crystal & symmetry & theory & magnetic moment per atom [μ_B/atom] \\
\hline
BiMgO(PO4) & P21/c & DFT (r2SCAN) & 0.00 \\